Calculations on the reaction O-H* + HfCp2Cl2 → O-Hf(C5H5)Cl2* + CpH (HfCp2Cl2 = dichlorobis(cyclopentadienyl)hafnium) at a full inhibitor layer of aniline (bound by aniline + OH* → C6H6N* + H2O; 4.2 per nm²), less one molecule per cell, on OH-terminated amorphous HfO2 (6.7 OH nm⁻²) (1.19 nm² cell, gas at 10 Pa) with transition-state theory on rev-vdW-DF2//r2SCAN+rVV10 (remark: not checked against measurements; from a constrained structure, not a true saddle; one patch of a glass that a learned potential made; with estimated vibrations) yield a log10 of the rate constant from the adsorbed state in s⁻¹ at 250 °C of -11.9. Calculations on the reaction Ru(PhEt)(Et-chd) → Ru(PhEt)* + Et-chd (Ru(PhEt)(Et-chd) = (1-ethyl-1,4-cyclohexadiene)(ethylbenzene)ruthenium) at a full inhibitor layer of butylphosphonic acid (bound by BuPO3H2 + OH* → PC4H10O3* + H2O; 3.4 per nm²), less one molecule per cell, on amorphous SiO2 with 4.1 OH per nm² (1.45 nm² cell, gas at 10 Pa) with transition-state theory on HSE06-D3(BJ)//r2SCAN+rVV10 (remark: not checked against measurements; from a constrained structure, not a true saddle; one patch of a glass that a learned potential made; the constraint may raise the top; the slab has a lower form; the true top may be higher; with estimated vibrations) yield a log10 of the rate constant from the adsorbed state in s⁻¹ at 250 °C of -17.3. With transition-state theory on rev-vdW-DF2//r2SCAN+rVV10, we obtain for the reaction [C4H9N]H* + HfCp(NMe2)3 → [C4H9N]Hf(C5H5)(NMe2)2* + HNMe2 (HfCp(NMe2)3 = (cyclopentadienyl)tris(dimethylamido)hafnium) at a full inhibitor layer of butylamine (bound by BuNH2 → C4H10N* + ½ H2; 2.5 per nm²) on clean ruthenium (0001) surface (1.57 nm² cell, gas at 10 Pa) (remark: not checked against measurements; an unconfirmed saddle; with estimated vibrations) a log10 of the rate constant from the adsorbed state in s⁻¹ at 250 °C of -3.3. Calculations on the reaction Hthd → thd* + H* (by O-H scission; Hthd = 2,2,6,6-tetramethyl-3,5-heptanedione (enol)) on OH-terminated amorphous Al2O3 (7.2 OH nm⁻²) (2.22 nm² cell, gas at 10 Pa) with transition-state theory on ωB97M-V//r2SCAN+rVV10 (remark: r2SCAN+rVV10 missed its lab check on sticking probabilities; one patch of a glass that a learned potential made; the slab has a lower form; with estimated vibrations) yield a log10 of the rate constant from the adsorbed state in s⁻¹ at 250 °C of 2.9. Calculations on the reaction Mo(PhEt)2 → C16H19Mo* + H* (by C-H scission, on the surface's metal atoms; Mo(PhEt)2 = bis(ethylbenzene)molybdenum) at a full inhibitor layer of trimethoxy(propyl)silane (bound by Si(nPr)(OMe)3 → SiC5H13O2* + CH3O*; 1.7 per nm²) on TiN (100), bare (1.78 nm² cell, gas at 10 Pa) with transition-state theory on optB88-vdW//r2SCAN+rVV10 (remark: not checked against measurements; an unconfirmed saddle; with estimated vibrations) yield a log10 of the rate constant from the adsorbed state in s⁻¹ at 250 °C of -7.0. Calculations on the reaction SiMe3(NEt2) → SiMe3* + NEt2* (SiMe3(NEt2) = (diethylamino)trimethylsilane) on clean copper (111) surface (0.88 nm² cell, gas at 10 Pa) with transition-state theory on rev-vdW-DF2//r2SCAN+rVV10 (remark: this method missed its lab check on sticking probabilities; crowded by its periodic images; with estimated vibrations) yield a log10 of the rate constant from the adsorbed state in s⁻¹ at 250 °C of -5.7. With transition-state theory on optB88-vdW//r2SCAN+rVV10, we obtain for the reaction O-H* + HfCp2Me2 → O-Hf(C5H5)Me2* + CpH (HfCp2Me2 = bis(cyclopentadienyl)dimethylhafnium) on OH-terminated amorphous Ta2O5 (4.7 OH nm⁻²) (1.27 nm² cell, gas at 10 Pa) (remark: r2SCAN+rVV10 missed its lab check on sticking probabilities; one patch of a glass that a learned potential made; the slab has a lower form; with estimated vibrations) a log10 of the rate constant from the adsorbed state in s⁻¹ at 250 °C of -0.4. Calculations on the reaction N-[C6H12BO2]* + MoO2Cl2 → N-MoOCl2(O[C6H12BO2])* at a full inhibitor layer of pinacolborane (bound by HBpin + H* → BC6H12O2* + H2; 1.7 per nm²), less one molecule per cell, on non-crystalline Si3N4 with 4.3 surface NH2 and 4.3 surface NH per square nanometer (1.16 nm² cell, gas at 10 Pa) with transition-state theory on HSE06-D3(BJ)//r2SCAN+rVV10 (remark: not checked against measurements; its edge-sharing tetrahedra may be unusually reactive; one patch of a glass that a learned potential made; the slab has a lower form; with estimated vibrations) yield a log10 of the rate constant from the adsorbed state in s⁻¹ at 400 °C of -5.6.